DFT results

r²SCAN run on gamma-indium(II) selenide, substitutional Re impurity at the In site (site 2 of 2), sublattice concentration 1/14 (remark: doubtful: it includes the strain energy of another functional's geometry) finished: energy of substitution = 4.08 eV
PBEsol run on magnesium yttrium silicide Mg₂YSi₂ (space group P2/m), substitutional Sb impurity at the Si site, sublattice concentration 1/12 finished: energy of substitution = 0.45 eV
r²SCAN run on tungsten carbide W₄C₃ (space group I4/mmm), substitutional P impurity at the C site (site 2 of 2), sublattice concentration 1/15 finished: energy of substitution = 1.76 eV
LDA run on Mg₂Pb₅S₄Se₃ (space group Cm), substitutional P impurity at the Se site (site 2 of 3), sublattice concentration 1/9 (remark: doubtful: it includes the strain energy of another functional's geometry) finished: energy of substitution = 2.14 eV
PET-OMat-S (machine-learned potential) run on La4Ti3O12 (space group R-3), Ta substituting for Ti (site 2 of 2), 1 in 6 finished: energy of substitution = 0.48 eV
PET-OMat-S (machine-learned potential) run on wurtzite cadmium(II) selenide (space group P6₃mc), substitutional Cr impurity at the Cd site, sublattice concentration 1/18 finished: energy of substitution = 1.28 eV
PET-OMAD-S (machine-learned potential) run on cubic perovskite strontium metasilicate, substitutional Ba impurity at the Sr site, sublattice concentration 1/8 finished: energy of substitution = 1.42 eV
MS1 run on MnB2 (space group P6/mmm), Ga substituting for B, 1 in 16 (remark: doubtful: it includes the strain energy of another functional's geometry) finished: energy of substitution = 3.51 eV
r²SCAN run on calcium rhodium silicide CaRhSi (space group P4/nmm), substitutional In impurity at the Si site, sublattice concentration 1/8 finished: energy of substitution = 0.89 eV
LDA run on Cd₅Mg₂STe₆ (space group Cm), substitutional Br impurity at the Te site (site 5 of 6), sublattice concentration 1/12 (remark: doubtful: it includes the strain energy of another functional's geometry) finished: energy of substitution = 0.11 eV
r²SCAN run on Pd6Ge2Sb (space group P31m), Al substituting for Sb, 1 in 6 (remark: doubtful) finished: energy of substitution = -1.52 eV
PBEsol run on KHgTlTe (space group F-43m), As substituting for Te, 1 in 8 finished: energy of substitution = 1.89 eV